DFT results

According to PBEsol, tetragonal ordered Ba₀.₅Ca₀.₅ZrO₃ (P4/mmm, no. 123) (initialized in form 2 of P4/mmm) has a total energy with respect to the P4/mmm structure (form 1) of -4.54 meV/atom.